First-principles data

* Ti5Si3 in P63/mcm, hexagonal, vacancy-mediated hafnium diffusion, on Ti's site, paired with a vacancy of Ti: r²SCAN (remark: a structure wasn't relaxed in its final electronic state) m_Hf at the TS 0.29 μB, relaxation volume ΔV_rel at the transition state 5.6 Å3, minimum Hf-Si distance at the transition state 2.62 Å, minimum Hf-Ti distance at the transition state 2.73 Å